TM gives hexagonal CuMgP (space group P-62m) a calculated bandgap of 0.00 eV.